Computed values

RS-DDH predicts that Li$_4$SiGeS$_6$ [No. 8] has a calculated minimum direct band gap of 2.908 eV.